Crystal & Symmetry & Method & Theoretical excess of the least direct gap over the band gap by DD-RSH-CAM [eV] \\
\hline
AgCd2AlTe4 & I-4 & DD-RSH-CAM with spin-orbit coupling & 0.00 \\
SnGeS$_{3}$ & P2$_{1}$/c & DD-RSH-CAM with spin-orbit coupling & 0.13 \\
Bi$_{3}$TaO$_{7}$ & P-1 & DD-RSH-CAM with spin-orbit coupling & 0.12 \\
CuAlSeS & I2$_{1}$2$_{1}$2$_{1}$ & DD-RSH-CAM with spin-orbit coupling & 0.00 \\
BaSiTeO$_{6}$ & P312 & DD-RSH-CAM with spin-orbit coupling & 0.18 \\
Pb$_{2}$MoO$_{5}$ & C2/m & DD-RSH-CAM with spin-orbit coupling & 0.37 \\
Zn2SiO4 & I-42d & DD-RSH-CAM with spin-orbit coupling & 0.03 \\
ordered Mg$_{0.25}$Cd$_{0.25}$Zn$_{0.5}$Se & I-42m & DD-RSH-CAM with spin-orbit coupling & 0.00 \\
2H-BaNiO₃ & - & DD-RSH-CAM with spin-orbit coupling & 0.00 \\
ZnCN$_{2}$ & I-42d & DD-RSH-CAM with spin-orbit coupling & 0.43 \\
K$_{2}$PaF$_{7}$ & C2/c & DD-RSH-CAM with spin-orbit coupling & 0.00 \\
Sc$_{2}$SeO$_{6}$ & P2$_{1}$2$_{1}$2$_{1}$ & DD-RSH-CAM with spin-orbit coupling & 0.04 \\
ThGeO$_{4}$ & I4$_{1}$/a & DD-RSH-CAM with spin-orbit coupling & 0.00 \\
Ga$_{5}$As$_{3}$S$_{3}$ & Pmm2 & DD-RSH-CAM with spin-orbit coupling & 0.00 \\
rock salt KBr & - & DD-RSH-CAM with spin-orbit coupling & 0.00 \\
YAgTe$_{2}$ & P-42$_{1}$m & DD-RSH-CAM with spin-orbit coupling & 0.03 \\
Ca$_{2}$Sn$_{3}$O$_{8}$ & C2/m & DD-RSH-CAM with spin-orbit coupling & 0.26 \\
Cu$_{2}$SiSe$_{3}$ & Cc & DD-RSH-CAM with spin-orbit coupling & 0.00 \\
BaYCuS$_{3}$ & Cmcm & DD-RSH-CAM with spin-orbit coupling & 0.29 \\
Ba$_{3}$SrNb$_{2}$O$_{9}$ & P6$_{3}$/m & DD-RSH-CAM with spin-orbit coupling & 0.03 \\
Si$_{2}$Se & Cmcm & DD-RSH-CAM with spin-orbit coupling & 0.00 \\
defect chalcopyrite HgGa$_{2}$Se$_{4}$ & - & DD-RSH-CAM with spin-orbit coupling & 0.00 \\
YAlTe$_{3}$ & Ama2 & DD-RSH-CAM with spin-orbit coupling & 0.02 \\
Rb$_{2}$PaF$_{7}$ & C2/c & DD-RSH-CAM with spin-orbit coupling & 0.00 \\
Y$_{2}$TeO$_{6}$ & P2$_{1}$2$_{1}$2$_{1}$ & DD-RSH-CAM with spin-orbit coupling & 0.05 \\
Li$_{5}$AsS$_{4}$Br$_{2}$ & Amm2 & DD-RSH-CAM with spin-orbit coupling & 0.09 \\
BiAlTeO6 & P312 & DD-RSH-CAM with spin-orbit coupling & 0.04 \\
RbNa2NbO4 & I-42m & DD-RSH-CAM with spin-orbit coupling & 0.11 \\
Ba$_{2}$P$_{2}$Se$_{6}$ & P2$_{1}$/c & DD-RSH-CAM with spin-orbit coupling & 0.05 \\
ordered In$_{1.5}$Ga$_{0.5}$O$_{3}$ & R-3 & DD-RSH-CAM with spin-orbit coupling & 0.09 \\
MgAl$_{2}$GeN$_{4}$ & Pmn2$_{1}$ & DD-RSH-CAM with spin-orbit coupling & 0.00 \\
AgCuAl$_{2}$Se$_{4}$ & I-42m & DD-RSH-CAM with spin-orbit coupling & 0.00 \\